Computed values

Calculations on Zn3PbSn2As2P4 in I212121 with PBE yield an energy of mixing from Zn3PbSn2P6 and Zn3PbSn2As6 in the P-4m2 structure of 2.628 meV/atom.
With PBEsol, we obtain for Zn3PbSn2As3P3 in Pmm2 (remark: doubtful: it includes the strain energy of another functional's geometry) an energy of mixing from Zn3PbSn2P6 and Zn3PbSn2As6 in the P-4m2 structure of 6.069 meV/atom.